Computed values

Task: estimate the DFT-PBEsol result for B-steps, running along a close-packed direction with triangular microfacets, on the (111) surface of CoSi2 (fluorite structure, unreconstructed, full Si-Co-Si trilayer termination, stoichiometric single-layer step on vicinal (110), terrace width 4.3 Å, most stable edge in PBEsol at midpoint chemical potentials, lowest-coordinated edge atom 6-fold Co) (remark: the same calculation in r2SCAN+rVV10 missed its lab check).
Answer: ledge formation energy per edge repeat unit 712 meV and E_step per unit length 189.4 meV/Å

Task: estimate the RPBE on rescaled PBEsol geometries result for B-steps, running along a close-packed direction with triangular microfacets, on the (111) surface of Al in Fm-3m (unreconstructed, monatomic step, from vicinal (553), terrace width 10.7 Å) (remark: the same calculation in r2SCAN+rVV10 missed its lab check).
Answer: ledge formation energy per edge repeat unit 216 meV and E_step per unit length 75.1 meV/Å

Q: What does r2SCAN+rVV10 on rescaled PBEsol geometries give for the step edge parallel to [001] between (110) terraces of AlNi in Pm-3m (vicinal (430), terrace width = 14.2 Å, step height = 1 layer, unreconstructed, minimum-energy edge termination (PBEsol, midpoint μ), CN_min = 8 (Al), Al excess vs bulk + terraces = 0.5 atoms/period) (remark: this method missed its lab check)?
A: The step energy per repeat unit at the midpoint of the pure-element chemical potential limits is 295 meV, the step formation energy β per unit length (chemical potentials halfway between the elemental limits) is 103.3 meV/Å, the formation energy per step period at the chemical potential of elemental nickel is 640 meV and the formation energy per step period at the chemical potential of elemental aluminum is -49 meV.

Task: estimate the DFT-PBEsol result for the step edge parallel to [001] between (110) terraces of Ta in Im-3m (unreconstructed, monatomic step, from vicinal (320), terrace width 11.6 Å) (remark: the same calculation in r2SCAN+rVV10 missed its lab check).
Answer: ledge formation energy per edge repeat unit 481 meV and E_step per unit length 146.5 meV/Å

Q: What does r2SCAN+rVV10 on rescaled PBEsol geometries give for the B step (close-packed, with a triangular microfacet) on the (111) surface of Ir in Fm-3m (unreconstructed, one layer high, from the vicinal (331) surface with terraces 5.5 Å wide) (remark: this method missed its lab check)?
A: The ledge formation energy per edge repeat unit is 679 meV and the E_step per unit length is 249.4 meV/Å.

Q: What does r2SCAN+rVV10 on rescaled PBEsol geometries give for the step edge parallel to [010] between (100) terraces of Cu in Fm-3m (unreconstructed, monatomic step, from vicinal (701), terrace width 12.5 Å) (remark: this method missed its lab check)?
A: The ledge formation energy per edge repeat unit is 324 meV and the E_step per unit length is 90.8 meV/Å.

Task: estimate the DFT-PBEsol result for the A step, running along a close-packed direction and exposing a square microfacet, on N-terminated (111) terraces of NTi in Fm-3m (unreconstructed single-layer step, vicinal (335) surface, terrace width 9.5 Å, most stable edge termination in PBEsol at mid-range chemical potentials, lowest-coordinated atom 3-fold N, deficit of 0.33 N atoms per period relative to bulk plus terraces) (remark: the same calculation in r2SCAN+rVV10 missed its lab check; the unreconstructed terrace may be unstable against steps).
Answer: step energy per repeat unit at the midpoint of the pure-element chemical potential limits -900 meV, step formation energy β per unit length (chemical potentials halfway between the elemental limits) -302.4 meV/Å, formation energy per step period at the chemical potential of elemental titanium -1548 meV and formation energy per step period at the chemical potential of elemental nitrogen -252 meV

Task: estimate the DFT-PBEsol result for the step edge parallel to [1-11] between (110) terraces of Mo in Im-3m (unreconstructed, monatomic step, from vicinal (4 3 -1), terrace width 8.9 Å) (remark: the same calculation in r2SCAN+rVV10 missed its lab check).
Answer: ledge formation energy per edge repeat unit 450 meV and E_step per unit length 166.0 meV/Å

Task: estimate the RPBE on rescaled PBEsol geometries result for the step running along [1-210] that results from misorientation towards (10-10) on the (10-11) surface of Ru in P63/mmc (vicinal surface: (40-43), unreconstructed, step height: one layer, terrace width: 18.2 Å, terrace termination: short d_12, edge termination: 2nd lowest PBEsol energy, min. CN: 6 (Ru)) (remark: the same calculation in r2SCAN+rVV10 missed its lab check; depends on the convention for the terraces' area, here their perpendicular projection).
Answer: ledge formation energy per edge repeat unit 668 meV and E_step per unit length 245.0 meV/Å

Q: What does RPBE on rescaled PBEsol geometries give for the step along [1-11] on the (110) surface of W in Im-3m (unreconstructed, one layer high, from the vicinal (6 5 -1) surface with terraces 14.2 Å wide) (remark: the same calculation in r2SCAN+rVV10 missed its lab check)?
A: The ledge formation energy per edge repeat unit is 495 meV and the E_step per unit length is 178.8 meV/Å.

Task: estimate the r2SCAN+rVV10 on rescaled PBEsol geometries result for the step along [010] on the Al-terminated (100) surface of AlRu in Pm-3m (unreconstructed, one layer high, from the vicinal (301) surface with terraces 8.9 Å wide, second lowest-energy edge termination in PBEsol at midway chemical potentials, whose least coordinated atom is Al with 8 neighbours, with 0.5 fewer Al atoms per period than the crystal and its terraces would have) (remark: this method missed its lab check).
Answer: step energy per repeat unit at the midpoint of the pure-element chemical potential limits 1206 meV, step formation energy β per unit length (chemical potentials halfway between the elemental limits) 404.6 meV/Å, formation energy per step period at the chemical potential of elemental ruthenium 856 meV and formation energy per step period at the chemical potential of elemental aluminum 1556 meV

Task: estimate the DFT-PBEsol result for the step edge parallel to [1-11] between (110) terraces of MoSi2 (C11b structure, unreconstructed, one layer high, from the vicinal (4 3 -1) surface with terraces 13.7 Å wide, third lowest-energy edge termination in PBEsol at midway chemical potentials, whose least coordinated atom is Mo with 5 neighbours, with 1 fewer Si atom per period than the crystal and its terraces would have) (remark: the same calculation in r2SCAN+rVV10 missed its lab check).
Answer: step energy per repeat unit at the midpoint of the pure-element chemical potential limits 1648 meV, step formation energy β per unit length (chemical potentials halfway between the elemental limits) 365.0 meV/Å, formation energy per step period at the chemical potential of elemental molybdenum 1196 meV and formation energy per step period at the chemical potential of elemental silicon 2101 meV

Task: estimate the r2SCAN+rVV10 on rescaled PBEsol geometries result for the A step (close-packed, with a square microfacet) on the (111) surface of NiSi2 (fluorite structure, unreconstructed, terrace ending in a whole Si-Ni-Si layer, one layer high, from the vicinal (335) surface with terraces 12.1 Å wide, third lowest-energy edge termination in PBEsol at midway chemical potentials, whose least coordinated atom is Ni with 4 neighbours, with 1 fewer Si atom per period than the crystal and its terraces would have) (remark: this method missed its lab check).
Answer: step energy per repeat unit at the midpoint of the pure-element chemical potential limits 1021 meV, step formation energy β per unit length (chemical potentials halfway between the elemental limits) 268.6 meV/Å, formation energy per step period at the chemical potential of elemental nickel 750 meV and formation energy per step period at the chemical potential of elemental silicon 1293 meV

Q: What does r2SCAN+rVV10 on rescaled PBEsol geometries give for the step edge parallel to [1-11] between (110) terraces of Si2W (C11b structure, unreconstructed, one layer high, from the vicinal (3 2 -1) surface with terraces 9.8 Å wide, second lowest-energy edge termination in PBEsol at midway chemical potentials, whose least coordinated atom is Si with 5 neighbours, with 1 more Si atom per period than the crystal and its terraces would have) (remark: this method missed its lab check)?
A: The step energy per repeat unit at the midpoint of the pure-element chemical potential limits is 566 meV, the step formation energy β per unit length (chemical potentials halfway between the elemental limits) is 125.4 meV/Å, the formation energy per step period at the chemical potential of elemental tungsten is 813 meV and the formation energy per step period at the chemical potential of elemental silicon is 319 meV.

Task: estimate the r2SCAN+rVV10 on rescaled PBEsol geometries result for B-steps, running along a close-packed direction with triangular microfacets, on the (111) surface of Al3Sc (L12 structure, unreconstructed, one layer high, from the vicinal (221) surface with terraces 8.3 Å wide, second lowest-energy edge termination in PBEsol at midway chemical potentials, whose least coordinated atom is Al with 7 neighbours, with 0.33 fewer Sc atoms per period than the crystal and its terraces would have) (remark: this method missed its lab check).
Answer: step energy per repeat unit at the midpoint of the pure-element chemical potential limits 646 meV, step formation energy β per unit length (chemical potentials halfway between the elemental limits) 112.0 meV/Å, formation energy per step period at the chemical potential of elemental aluminum 321 meV and formation energy per step period at the chemical potential of elemental scandium 972 meV